DFT results

Compound	Space group	Functional	Remark	Result
Mg2B2C	C2/m, #12	MS1	doubtful	calculated band gap 0.00 eV
ordered In0.8Al0.2P0.6Sb0.4	Imm2, #44	HSE06	without LO-TO splitting	highest zone-center phonon frequency 370 cm-1
Zn2Cd2SeTe3	Amm2	PET-MAD-S 1.6 (machine-learned potential)	-	volume 30.2 Å³/atom
Ta4CoP	I422, #97	PBEsol	-	volume 15.1 Å³/atom